{"formula": "monoclinic Mg2Sn2SiGeO10", "sg": "Cm, No. 8", "xc": "rigid-ion Morse (force field)", "remark": "doubtful: the cell and its end members may not have kept one structure", "enthalpy of mixing ΔH_mix from the Amm2 end members MgSnGeO5 and MgSnSiO5 [meV/atom]": -0.025}